Computed values

We ran r²SCAN with HSE06 band edges on a vacancy on the Ag sublattice in Ag2O3 in Fdd2 and found that its transition level above valence band (+2/+1) is 0.19 eV, its transition level below conduction band (+2/+1) is 1.56 eV, its transition level above valence band (+1/-1) is 1.54 eV and its transition level below conduction band (+1/-1) is 0.21 eV.
We ran r²SCAN with HSE06 band edges on a Mg dopant on a Cu site in stannite GaZn2CuS4 (at the chemical potential limit most favorable to the defect) and found that its formation energy with Fermi level at valence band top (charge +1) is -0.90 eV, its formation energy with Fermi level at valence band top (charge 0) is 1.69 eV and its formation energy with Fermi level at valence band top (charge -1) is 4.46 eV.
When an interstitial H atom in SnHgAg2Te3S in Cm is calculated with HSE06 hybrid DFT, the transition level above valence band (+1/0) is 0.55 eV and the transition level below conduction band (+1/0) is 0.00 eV.
When the (101) surface of ZrFe4Al8 in I4/mmm (ending in ZrFe2Al2 over Al and, on the other side, ending in Al over Al and Fe2Al2) is calculated with r2SCAN meta-GGA, the mean surface energy is 1.98 J/m² and the mean tensile surface stress averaged over directions is 0.8 N/m.
We ran r²SCAN with HSE06 band edges on Ti on the Mg site in TiMgCu2S4 in I-42m and found that its unpaired electrons (charge +2) is 0.00, its unpaired electrons (charge +1) is 1, its unpaired electrons (charge 0) is 2 and its unpaired electrons (charge -1) is 3.
When the (011) face of C12H8Ca2O6 in P2_1/c (terminated by HO (out of CHO), with H (out of CH), Ca, O, HO, H and O beneath and, on the other side, HO-terminated, with H, CH, C (out of CH), C (out of CHO) and H2O beneath) is calculated with r²SCAN+rVV10, the mean surface energy is 0.41 J/m², the filled surface states above valence top is 0.34 eV and the mean tensile surface stress averaged over directions is 0.0 N/m.
When the (010) face of As2Te3O11 in P-1 (terminated by O (out of AsTeO), with O, O, AsTe (out of AsTeO) and O beneath, from the bulk band edges) is calculated with r²SCAN+rVV10, the electron affinity is 3.76 eV.
We ran HSE06 hybrid DFT on a defect pair of a Sn dopant on a Ga site and a W dopant on an In site in ZnGaInO4 in P2/m (compositionally ordered alloy) (remark: Sn_Ga–W_In(+4) can rearrange into a lower defect; Sn_Ga–W_In(+4) may not be converged; Sn_Ga–W_In(+3) can rearrange into a lower defect) and found that its transition level above valence band (+4/+3) is 1.83 eV and its transition level below conduction band (+4/+3) is 1.15 eV.
When the (110) face of Cr2CuSe4 in Fd-3m (terminated by a half-occupied layer of Se, with Cr beneath) is calculated with r2SCAN meta-GGA, the work function is 4.79 eV.
When the (110) surface of Ag3Sn2Ge3P6 in I-43m (ending in half a plane of Ag over Ge2P3 and, on the other side, ending in half a plane of Ag over Ag2Sn2P2) is calculated with r2SCAN meta-GGA, the mean surface energy is 0.82 J/m² and the mean tensile surface stress averaged over directions is 0.9 N/m.
When a vacancy on the O sublattice in Ga6Ba2O11 in Pnnm (Wyckoff position 8h (0.18, 0.55, 0.16)) is calculated with r²SCAN with HSE06 band edges (remark: further charges may be stable), the emission width at 300 K (hole capture at charge 0) is 0.69 eV.
We ran r²SCAN with HSE06 band edges on a F dopant on a S site in Sr3B2S6 in C2/c (8f lattice site located at 0.22, 0.31, 0.78) and found that its zero phonon line (hole capture at charge 0) is 2.40 eV, its relaxation energy (hole capture at charge 0) is 1.51 eV, its emission peak if radiative (hole capture at charge 0) is 0.89 eV and its emission width at 300 K (hole capture at charge 0) is 0.78 eV.
When B on Si's site next to Ga on Si's site in 4H-SiC in P63mc is calculated with HSE06 hybrid DFT, the net spin moment (charge 0) is 0 μB, the net spin moment (charge -1) is 1 μB and the net spin moment (charge -2) is 0 μB.
We ran r²SCAN with HSE06 band edges on N on Se's site in LaCuSe2 in P21/c (site 4e at 0.09 0.72 0.5, in the growth that favours it most) and found that its formation energy with Fermi level in mid gap is 2.81 eV.
When the (001) surface of Bi2Mo3O12 in P21/c (ending in O over Bi (out of BiO), O (out of BiO), O, MoO2 and O) is calculated with r2SCAN meta-GGA, the surface energy is 0.41 J/m².
When a Rh dopant on a Zr site in tetragonal ZrO2 is calculated with DD-RSH-CAM (remark: further charges may be stable), the emission width at 300 K (electron capture at charge 0) is 0.70 eV.
When a defect pair of a Cd dopant on a Ga site and a F dopant on a N site in hexagonal GaN is calculated with r2SCAN meta-GGA, the lowest energy found relative to the nearest pair (charge +1, 3.23 Å apart) is 0.69 eV, the lowest energy found relative to the nearest pair (charge +1, 3.73 Å apart) is 0.86 eV, the lowest energy found relative to the nearest pair (charge +1, 3.74 Å apart) is 0.89 eV and the lowest energy found relative to the nearest pair (charge +1, 4.54 Å apart) is 0.85 eV.
When a vacancy on the Cl sublattice in PtRb2Cl6 in Fm-3m is calculated with r²SCAN+rVV10 with HSE06 band edges, the emission width at 300 K (electron capture at charge +1) is 0.46 eV.
When migration of the Ru interstitial in orthorhombic Si2N2O in Cmc2_1 (+1 charge state, unpaired electrons: 3) is calculated with r2SCAN meta-GGA, the migration barrier (along [0 0 1]) is 0.60 eV.
When SrTa4O11 in P6322 is calculated with r2SCAN meta-GGA, the formation energy is -3.22 eV per atom.
We ran r2SCAN meta-GGA on the (211) face of A15 Cr3Ge (Cr-terminated, with CrGe beneath) and found that its moment within spheres of topmost atoms (Cr) is 3.33 μB.
When a F dopant on an O site in CaMg3C4O12 in R32 (9e Wyckoff site, (x, y, z) = (0.86, 0, 0.5)) is calculated with r²SCAN with HSE06 band edges, the unpaired electrons (charge +1) is 0.00, the unpaired electrons (charge 0) is 1 and the unpaired electrons (charge -1) is 0.00.
When a S dopant on a P site in SnCu4P10 in R3m (9b lattice site, (x, y, z) = (0.16, 0.84, 0.83), growth limit where this defect forms most easily) is calculated with r²SCAN with HSE06 band edges, the formation energy with Fermi level at valence band top (charge +1) is 0.06 eV, the formation energy with Fermi level at valence band top (charge 0) is 1.09 eV and the formation energy with Fermi level at valence band top (charge -1) is 2.92 eV.
When arsenic dissolved at low concentration in Bi3Se4 in R-3m is calculated with r²SCAN+rVV10 (remark: it replaces Se; with a chemical potential of -0.73 eV for the replaced atom), the heat of solution from its element is -0.46 eV.
When GeSb2Se4 in R-3m is calculated with r²SCAN+rVV10, the formation energy is -0.25 eV per atom.
We ran r²SCAN with HSE06 band edges on a vacancy on the Se sublattice in YBO2Se in Cmc2_1 (remark: further charges may be stable) and found that its unpaired electrons (charge +2) is 0.00, its unpaired electrons (charge +1) is 1 and its unpaired electrons (charge 0) is 0.00.
We ran r2SCAN meta-GGA on the (001) face of PbCdK2 in Cmcm (terminated by a half-occupied layer of Cd, with K2Pb beneath) and found that its tensile surface stress averaged over directions is 0.1 N/m.
We ran r²SCAN+U on a statistically disordered mixed crystal of FexAl1−xBO3 (x = 0.5) in R-3c and found that its mean sizes of spin moments in atomic spheres (Fe) is 4.03 μB.
We ran r²SCAN+rVV10 with HSE06 band edges on Sn on In's site in BiIn3S4 in Cc (site 4a at 0.03 0.39 0.78, in the growth that favours it most) and found that its formation energy with Fermi level in mid gap is -0.22 eV.
We ran r²SCAN with HSE06 band edges on In on Sc's site in Sc3InS6 in R3 (site 3a at 0 0 0, in the growth that favours it most) (remark: further charges may be stable) and found that its formation energy with Fermi level at valence band top (charge +4) is -0.47 eV, its formation energy with Fermi level at valence band top (charge +3) is 0.08 eV, its formation energy with Fermi level at valence band top (charge +2) is 0.22 eV and its formation energy with Fermi level at valence band top (charge 0) is -0.06 eV.
We ran r²SCAN+rVV10 on the (100) face of CuOHF in P2_1/c (H-terminated, with F beneath, from the bulk band edges) and found that its electron affinity is 4.03 eV.
We ran r²SCAN with HSE06 band edges on N on O's site in Ba2InSbO6 in Fm-3m (in the growth that favours it most) and found that its formation energy with Fermi level at valence band top (charge +1) is 1.78 eV, its formation energy with Fermi level at valence band top (charge 0) is 3.09 eV and its formation energy with Fermi level at valence band top (charge -1) is 5.42 eV.